{"compound": "willemite-type zinc orthogermanate", "method": "HSE06", "remark": "doubtful: it includes the strain energy of another functional's geometry", "heat of formation [eV per atom]": -1.67}